Calculated properties

PBEsol predicts that RbCaSbI₆ (P312, trigonal) has a bulk modulus of 8 GPa.
PBEsol gives NdNi₄Ag (F-43m, cubic) (remark: without LO-TO splitting) a highest zone-center phonon of 314 cm-1.
PET-OMat-S (machine-learned potential) predicts that Na₂Li₂ZrO₄ (C2/m, monoclinic) has a shear modulus (Hill average) of 49.96 GPa, a Young's modulus (Hill average) of 121.2 GPa, a Poisson's ratio (Hill average) of 0.213, a longitudinal speed of sound in a polycrystal of 6.541 km/s, a transverse speed of sound in a polycrystal of 3.949 km/s and an elastic Debye temperature of 561.8 K.
LDA predicts that chalcopyrite MgSnP₂ has a formation energy of -0.31 eV/atom.